First-principles data

ordered Zr0.75Ti0.25Si in Pm was studied in PET-OMAD-S (machine-learned potential), where its lowest ω_opt(Γ) (< 0 if imaginary) equals 145.8 1/cm.
Ba4Cu2O3S3 in Cm was studied in MACE-MPA-0 (machine-learned potential), where its lowest ω_opt(Γ) (< 0 if imaginary) equals 29.22 1/cm.